Simulation summary

compound, symmetry, system, theory, result
cubic Ba2InSbO6, "Fm-3m, #225", -, "r2SCAN, of the electrons alone, at long wavelengths", refractive index 2.065; linear birefringence 0.000
Tl6UO12, R-3, temperature: 300, "Boltzmann equation in PET-OMat, on a structure that the potential relaxed and DFT didn't", "MLIP-BTE ⟨κ_lat⟩ at 300 K 1.71 W/(m K); κ_ph at 300 K along the most thermally conductive direction, from the BTE using a machine learning potential (MLP) 2.06 W/(m K); κ_L along the lowest-κ direction at 300 K (MLIP, BTE) 1.54 W/(m K); ratio of maximum to minimum directional lattice thermal conductivity at 300 K from the Boltzmann transport equation with a machine learning interatomic potential 1.33; isotopically pure mean κ_L at 300 K (MLIP, BTE) 1.72 W/(m K); mean relative phonon linewidth at 300 K (BTE, machine-learning potential) 6.3 %"
cubic ZrMoTc2 intermetallic, "Fm-3m, #225", "wavelength: 633, thickness: 10", "PBEsol, from the optical spectrum", "ω_p,intra 4.20 eV"
hexagonal titanium gallium carbide Ti2Ga2C, "P63/mmc, #194", -, DFT (PBEsol), volumetric mass density 5.65 g/cm3; DOS at E_F 0.39 per eV per atom
rhombohedral thallium indium selenide TlInSe2, "R3m, #160", "temperature: 600, carriers: electrons, doping: 19", DFT (r2SCAN), relative contribution of polar optical phonons to electron scattering in the pure crystal at 600 K 95 %; electron DP constant 0.8 eV; electronic relative permittivity ε_el provided to AMSET 10.8
tetragonal SrIn4 intermetallic, "I4/mmm, #139", -, DFT (r2SCAN), "integrated solar absorptance A_sol of an optically flat surface 36 %; −ε′/ε″ (300 nm) 1.38; reflectance at 300 nm 70 %; T_vis (daylight, 10 nm thick film) 14 %; reflectance contrast between polarisations at 300 nm 2 points; principal plasma energy ratio ħω_p,mid/ħω_p,max 1"
rhombohedral Ba8Pt3 intermetallic, "R-3, #148", -, "r2SCAN, for the best-conducting or the mean polarisation", lowest plasmon resonance energy (max-conductivity or avg. polarization) 7.61 eV
tetragonal Tl2In intermetallic, "I4/mmm, #139", -, linear response in r2SCAN, electron-phonon interaction constant λ 1.34